1. reaction Ru(Me-amd)2(CO)2* → Ru(CH3NC(CH3)NCH2)(Me-amd)(CO)2* + H* on Ru(10-15) precovered with 5.9 Al per nm², 1.69 nm² cell, Me-amd: N,N'-dimethylacetamidinate: r2SCAN+rVV10//rev-vdW-DF2 (remark: the same calculation in rev-vdW-DF2 missed its lab check on clean surfaces' barriers; it binds differently on the clean surface) difference in gas-referenced transition-state energy between the covered and clean surfaces (covered − clean) 1.77 eV